The reaction Hf(NMe2)4 → C8H23HfN4* + H* (by C-H scission; Hf(NMe2)4 = tetrakis(dimethylamido)hafnium) at a full inhibitor layer of 3-hexyne (bound by hexyne → C6H9* + ½ H2; 3.2 per nm²) on clean (0001) surface of ruthenium (A = 1.57 nm² per cell) was studied in r2SCAN+rVV10, where its interatomic distance between the reacting carbon and hydrogen atoms at the transition state equals 1.73 Å, its interatomic distance between the reacting hydrogen and ruthenium atoms at the transition state equals 2.95 Å and its interatomic distance between the reacting carbon and ruthenium atoms at the transition state equals 3.96 Å.
The reaction CoCp2 → C10H9Co* + H* (by C-H scission; CoCp2 = bis(cyclopentadienyl)cobalt) at a full inhibitor layer of acetic acid (bound by AcOH → C2H3O2* + ½ H2; 6.7 per nm²), less one molecule per cell, on bare Cu(111) (1.48 nm² cell) was studied in r2SCAN+rVV10 (remark: the inhibitors move aside, over an unknown barrier), where its interatomic distance between the reacting carbon and hydrogen atoms at the transition state equals 1.76 Å, its interatomic distance between the reacting hydrogen and copper atoms at the transition state equals 1.53 Å and its interatomic distance between the reacting carbon and copper atoms at the transition state equals 2.68 Å.
Within r2SCAN+rVV10, the reaction Hf(MeCp)2Me(OMe) → C14H19HfO* + H* (by C-H scission; Hf(MeCp)2Me(OMe) = methoxo(methyl)bis(methylcyclopentadienyl)hafnium) at a full inhibitor layer of 3-hexyne (bound by hexyne → C6H9* + ½ H2; 3.4 per nm²) on clean (110) surface of tungsten (A = 1.48 nm² per cell) is found to have an interatomic distance between the reacting carbon and hydrogen atoms at the transition state of 2.03 Å, an interatomic distance between the reacting hydrogen and tungsten atoms at the transition state of 1.92 Å and an interatomic distance between the reacting carbon and tungsten atoms at the transition state of 3.35 Å.